Computed values

formula & symmetry & theory & ideal switching field [MV/cm] \\
\hline
ZnTe & F-43m & a symmetry test for polarity (on r²SCAN+rVV10's structure) & 0 \\
AgCd$_2$BS$_4$ & Pmn2$_1$, No. 31 & a switching path (energies and Berry phases in r²SCAN) & 37.4 \\
Mg$_3$ZnO$_4$ & Cm, No. 8 & a switching path (energies and Berry phases in r²SCAN+rVV10) & 70.9 \\
Sr$_4$Bi$_2$O & I4mm, No. 107 & a switching path (energies and Berry phases in r²SCAN) & 0.8 \\
NaMgScMoO$_6$ & P2$_1$, No. 4 & a switching path (energies and Berry phases in r²SCAN) & 51.0 \\
HoBiO3 & R3c & a switching path (energies and Berry phases in r²SCAN) & 18.7 \\
Mg$_4$CdSe$_5$ & P3m1, No. 156 & a switching path (energies and Berry phases in r²SCAN) & 23.4 \\